Calculated properties

crystal, symmetry, case, method, result, expt.
wurtzite CdTe, -, under uniaxial strain of -0.5% in the [0001] direction, HSE, unit-cell edge length a 4.643 Å; c-axis lattice parameter 7.560 Å; mass density 5.647 g cm⁻³; avg. NN distance rNN 2.840 Å; minimum first-shell coordination distance d_min of Te 2.840 Å; largest Te–ligand distance in the first coordination shell 2.841 Å, "unstrained CdTe (hexagonal, P63mc): a = 4.57, c = 7.47 Å; unstrained CdTe (wurtzite, P63mc): density 5.9 g/cm³ (300 K)"
chalcopyrite ZnSnAs2, I-42d, -0.5% biaxial strain in the (001) plane, HSE, unit-cell edge length a 5.855 Å; c-axis lattice parameter 11.85 Å; mass density 5.462 g cm⁻³; avg. NN distance rNN 2.513 Å; minimum first-shell coordination distance d_min of Sn 2.615 Å; largest Sn–ligand distance in the first coordination shell 2.615 Å, "unstrained ZnSnAs2 (I-42d): density 5.53 g/cm³ (298 K, pycnometry); unstrained ZnSnAs2 (chalcopyrite, I-42d): a = 5.851, c = 11.704 Å (298 K)"
CrCuTe4, P2/m, (100) plane strained biaxially by +3%, r²SCAN, unit-cell edge length a 5.551 Å; length of lattice vector b 4.088 Å; c-axis lattice parameter 7.455 Å; mass density 6.144 g cm⁻³; avg. NN distance rNN 2.686 Å; minimum first-shell coordination distance d_min of Cu 2.599 Å, -
BaCa4Cd, P4/mmm, (001) plane strained biaxially by +1.5%, r²SCAN, unit-cell edge length a 4.048 Å; c-axis lattice parameter 15.24 Å; mass density 2.725 g cm⁻³; avg. NN distance rNN 3.665 Å; minimum first-shell coordination distance d_min of Cd 3.364 Å; largest Cd–ligand distance in the first coordination shell 3.364 Å, -